r2SCAN meta-GGA gives ZnHg3S4 (Amm2) a calculated min. direct gap of 0.272 eV.
DFT (PBEsol) gives CdInGaSe$_{2}$Te$_{2}$ (C2) (at 4 GPa) (remark: doubtful) an ε$_{∞}$ (isotropic average) of 10.00 and an orientationally averaged refractive index in the long-wavelength limit of 3.163.
PET-OMAD-S (machine-learned potential) predicts that HfZr$_{2}$CN$_{2}$ (Imm2) has a Hill shear modulus of 150.6 GPa, a polycrystalline Young's modulus (Hill) of 372.2 GPa, a Poisson's ratio ν$_{H}$ in the Hill approximation of 0.236, a longitudinal sound velocity v$_{l}$ (polycrystalline) of 6.852 km/s, a polycrystalline transverse sound velocity of 4.027 km/s and a θ$_{D}$^el of 581.2 K.
HSE06 hybrid DFT gives Ti3Cu4 (I4/mmm) (+0.5% uniaxial strain along [001]) a calculated bandgap energy of 0.00 eV.
MACE-MPA-0 (machine-learned potential) gives Ag$_{2}$HgGeTe$_{3}$S (Cm) a bulk modulus K of 33 GPa.
DFT (PBEsol) predicts that ZnC$_{4}$H$_{4}$SeS$_{3}$ (P1) (remark: doubtful) has a c-axis length of 7.537 Å.
r2SCAN meta-GGA gives wolframite-type GaNbO$_{4}$ a lowest ω$_{opt}$(Γ) (< 0 if imaginary) of 138.3 cm-1, an ε$_{∞}$ (isotropic average) of 5.025 and an orientationally averaged refractive index in the long-wavelength limit of 2.242.
DFT (PBEsol) predicts that Ni$_{2}$CuAl (P4/mmm) has an electron-phonon resistivity at 300 K of 8.7 μΩ·cm.
DFT-LDA gives WTiS$_{2}$Se$_{2}$ (R3m) a calculated bandgap energy of 0.00 eV.
PET-OMat-S (machine-learned potential) gives YLuNi$_{2}$Sb$_{2}$ (P$\bar{4}$m2) (2 + 2 superlattice) a formation energy from the elements of -0.89 eV per atom.
r2SCAN meta-GGA gives ordered Cd$_{0.5}$Zn$_{0.5}$S (P$\bar{4}$m2) (+1.6% uniaxial strain along [001]) an average lateral strain of -0.675 %.
DFT (PBEsol) gives ordered Mg$_{2}$Ta$_{0.5}$Nb$_{0.5}$N$_{3}$ (C2) a bulk modulus K of 192 GPa.
r2SCAN meta-GGA gives YSc$_{5}$WO$_{12}$ (P1) a calculated min. direct gap of 3.718 eV.
DFT (PBEsol) predicts that MnAlH$_{6}$ (R$\bar{3}$) has a D$_{calc}$ of 2.623 g/cm3, an average nearest-neighbor distance of 1.645 Å, a cell length a of 4.121 Å, a c-axis length of 11.36 Å and a Mn-site bond length averaged over the 6 nearest neighbours of 1.630 Å.
LAK gives KCa$_{2}$InCl$_{6}$ (R3) a calculated min. direct gap of 4.132 eV.
HSE06 hybrid DFT predicts that ordered YHf$_{0.25}$Zr$_{0.75}$Sb (C2/m) has an atomic volume of 25.1 Å³ per atom.